When Y2Au3Ga2 (C2/m) is calculated with DFT (r2SCAN), the field gradient Vzz (Y) is -2.00 ×10²¹ V/m², the field gradient's asymmetry (Y) is 0.67, the field gradient Vzz (Ga) is -3.89 ×10²¹ V/m², the field gradient's asymmetry (Ga) is 0.26, the quadrupole coupling size (Ga) is 16.1 MHz and the highest NQR line (Ga) is 8.12 MHz. When V₆WCr₅ (Cmmm) is calculated with DFT (r2SCAN), the field gradient Vzz (W) is 3.45 ×10²¹ V/m² and the field gradient's asymmetry (W) is 0.06. When Y₂NiRuGa₄ (Amm2) is calculated with DFT (r2SCAN), the field gradient Vzz (Ni) is 2.85 ×10²¹ V/m², the field gradient's asymmetry (Ni) is 0.79, the quadrupole coupling size (Ni) is 11.2 MHz, the highest NQR line (Ni) is 6.13 MHz, the field gradient Vzz (Ru) is 2.76 ×10²¹ V/m² and the field gradient's asymmetry (Ru) is 0.70. When LaMgGeH (P4/nmm) is calculated with DFT (r2SCAN), the field gradient Vzz (La) is 7.41 ×10²¹ V/m², the field gradient's asymmetry (La) is 0.00, the quadrupole coupling size (La) is 36.9 MHz, the highest NQR line (La) is 7.91 MHz, the field gradient Vzz (Mg) is -0.28 ×10²¹ V/m² and the field gradient's asymmetry (Mg) is 0.00. We ran DFT (r2SCAN) on Sc₃RuRh₂ (P4/mmm) and found that its field gradient Vzz (Ru) is 2.70 ×10²¹ V/m², its field gradient's asymmetry (Ru) is 0.00, its quadrupole coupling size (Ru) is 30.1 MHz, its highest NQR line (Ru) is 9.02 MHz, its field gradient Vzz (Rh) is -1.52 ×10²¹ V/m² and its field gradient's asymmetry (Rh) is 0.00. When CH₃NH₃AsO₂·H₂O (P2₁) is calculated with r²SCAN+rVV10, the field gradient Vzz (C) is 3.77 ×10²¹ V/m², the field gradient's asymmetry (C) is 0.03, the field gradient Vzz (As) is -31.1 ×10²¹ V/m², the field gradient's asymmetry (As) is 0.42, the quadrupole coupling size (As) is 234 MHz and the highest NQR line (As) is 120 MHz. When Fe₂(C₂O₄)(HPO₄)₂·2H₂O (P1̄) is calculated with r²SCAN+U+rVV10, the field gradient Vzz (Fe) is -1.39 ×10²¹ V/m², the field gradient's asymmetry (Fe) is 0.82, the field gradient Vzz (C) is 3.73 ×10²¹ V/m², the field gradient's asymmetry (C) is 0.35, the field gradient Vzz (P) is 1.90 ×10²¹ V/m² and the field gradient's asymmetry (P) is 0.06. We ran DFT (r2SCAN) on CuPt4S8 (R-3m) and found that its field gradient Vzz (Cu) is 1.38 ×10²¹ V/m², its field gradient's asymmetry (Cu) is 0.00, its quadrupole coupling size (Cu) is 7.34 MHz and its highest NQR line (Cu) is 3.67 MHz.